Computed values

Formula; Case; Theory; Remark; q(EF = E_VBM), 4H-SiC [e]; Stable charge q for a Fermi energy at the 4H-SiC conduction-band edge [e]
interstitial O near the interface of SiO2 on the polar faces of 4H-SiC; 3.9 Å into the amorphous SiO2 from interface 2, the C face, (000-1), of 4H-SiC against SiO2, bonded to 2 Si at charge 0, bonded to 2 Si at charge -2; HSE06; "one site in one model; shallow levels aren't counted; includes a wider rearrangement of the stack; its rebonding leaves an atom further out short of a bond; the defect moves or rebonds away from this site; its depth differs with its charge"; 0.00; -2